We ran HSE06 ΔSCF on r2SCAN geometries on a substitutional Te dopant paired with a F interstitial defect in diamond cubic Si (space group No. 227) (charge +1, atom: Te with 4 Si at 2.60 to 2.87 Å, part of the defect) (remark: such values missed their lab check, which had only other elements; one k-point can split like atoms by about 0.3 eV) and found that its core-level Te 3d binding-energy shift (relative to Te on Si's site at charge +2) is -0.67 eV.
We ran ωB97X-D3(BJ) on the transition state of the gas-phase ligand exchange BCl3 + SiH2I2 → BCl2I + SiH2ClI (singlet path) and found that its Si-Cl distance (forming bond) is 2.31 Å and its Si-Cl Mayer bond order (forming bond) is 0.68.
When the reaction Si-CH3 + HBr → Si-Br + CH4 of one molecule with one Si-CH3 bond in OSG network (SiCOH) of composition Si<sub>27</sub>C<sub>18</sub>O<sub>45</sub>H<sub>54</sub> with 1.5 silicon atoms per CH3 group (for one 1.85 Å Si–C bond selected for low product energy, attacked Si coordinated by 3 O and 1 C, leaving C by 3 H and 1 Si, at 111°, 111° and 111° to the breaking bond) is calculated with PBE0-D3(BJ) on r2SCAN+rVV10 geometries (remark: not checked against measurements; the glass is a bond-switching model), the energy of the molecule beside the bond before it reacts (relative to the free gas and the empty glass) is -0.10 eV.
When polar orthorhombic (Pca21) Hf0.5Zr0.5O2 with Ge on 9.38% of the cation sites (stress-free, one quasi-random Zr15Hf14Ge3O64 cell, uniform polarization reversal through the tetragonal structure) is calculated with DFT-LDA (remark: the same calculation in r2SCAN+rVV10 missed its lab check; real films switch at far lower fields), the intrinsic coercive field from the path's steepest slope (forward) is 12.2 MV/cm and the intrinsic coercive field from the path's steepest slope (backward) is 10.9 MV/cm.
We ran r2SCAN+rVV10 on Ge:Hf<sub>0.5</sub>Zr<sub>0.5</sub>O<sub>2</sub> in the antipolar Pbca phase, 6.25 cation% Ge (lattice-matched to the polar phase's (001) plane under +2% biaxial strain, own minimum-energy orientation, cation disorder from a single Hf<sub>15</sub>Zr<sub>15</sub>Ge<sub>2</sub>O<sub>64</sub> SQS) and found that its volume per cation site is 33.82 Å³ and its mean in-plane stress (positive if tensile) is 9.0 GPa.
We ran r2SCAN meta-GGA on B on Si's site next to interstitial C in 4H-SiC (space group P63mc) (4H polytype, charge -1, Cs symmetry, local vibrational mode: the 3rd highest of 3, mostly of atoms other than the defect's C and B, in a phonon gap) and found that its share of the mode's kinetic energy (on a C 1.60 Å from the defect's C, the higher in share of 2 such) is 0.32, its share of the mode's kinetic energy (on a C 1.60 Å from the defect's C, the lower in share of 2 such) is 0.26 and its share of the mode's kinetic energy (on a C 1.61 Å from the defect's B) is 0.07.
We ran r2SCAN with semicore states on an In atom (bonded to 6 O at 2.14 to 2.34 Å) in a-InGaZnO<sub>4</sub> obtained at a quenching rate of 3 K ps⁻¹ (melt-quench model no. 2, without defects) (remark: such values missed their lab check, which had only other elements; a learned potential made the glass) and found that its quadrupole coupling C_Q of ¹¹⁵In is 222 MHz.
We ran transition-state theory on ωB97M(2)//PBE0-D3(BJ) on the gas-phase reaction Cd(NEtMe)2 → Cd(NHMe)(NEtMe) + C2H4 (remark: not checked against measurements; a lower saddle may have been missed) and found that its log10 of the high-pressure rate constant in s⁻¹ (200 °C) is -14.9, its log10 of the high-pressure rate constant in s⁻¹ (300 °C) is -9.9 and its log10 of the high-pressure rate constant in s⁻¹ (400 °C) is -6.4.
We ran one-shot HSE06 on r2SCAN+rVV10 orbitals and geometries on an unsupported (010) thin film of polar orthorhombic HfO<sub>2</sub> (space group Pmn21) with a thickness of 4 metal-atom layers (orientation given in the axes of a 3.4 × 5.1 × 3.8 Å cell, both faces clean) (remark: not checked against measurements; the k-mesh can miss a band edge) and found that its electron affinity (from the bulk band edge, mean of both faces) is 3.12 eV.
When wz-GaN with a cation-site Lu concentration of 8.33% (single-domain, fully relaxed Ga<sub>44</sub>Lu<sub>4</sub>N<sub>48</sub> supercell, one special quasi-random structure) is calculated with DFT-LDA (remark: not checked against measurements), the elastic constant C11 is 332 GPa, the elastic constant C12 is 139 GPa, the elastic constant C13 is 112 GPa, the elastic constant C33 is 346 GPa and the elastic constant C44 is 87 GPa.
We ran ωB97M-V/SMD//B3LYP-D4 on aqueous Sn-O scission with F⁻ as the etching species (Sn(OH)<sub>3</sub>-OSn(OH)<sub>3</sub> cluster for SnO<sub>2</sub>) (1 further explicit water, etchant at 1 mol/L, a path on which the metal first binds the new group) (remark: this method missed its lab check; includes the metal's uptake of water; the metal may hold too few waters; with so few waters the separated reactants lie too high, so the etchant seems too reactive; forms with a further bridge, which can be much lower, were left out) and found that its electronic energy of the reactant complex relative to the separated reactants is -104.7 kJ/mol, its electronic energy of the first transition state relative to the separated reactants (Sn-F forms and H transfer) is -106.4 kJ/mol, its electronic energy of the first intermediate relative to the separated reactants (with the bond whole and a new group other than water on the metal) is -156.6 kJ/mol, its electronic energy of the second transition state relative to the separated reactants (H transfer) is -97.6 kJ/mol, its electronic energy of the second intermediate relative to the separated reactants (with the bond whole and a new group other than water on the metal) is -179.3 kJ/mol and its electronic energy of the third transition state relative to the separated reactants (Sn-O breaks) is -109.2 kJ/mol.
When WF<sub>6</sub> on clean Mo(110) (non-dissociative adsorption, θ = 0.89 nm⁻²) is calculated with rev-vdW-DF2 (remark: partly dissociated, with a bond stretched by over 18%; at best metastable, as a reacted form is lower in r2SCAN+rVV10), the shortest bond from adsorbate W to surface Mo is 2.50 Å.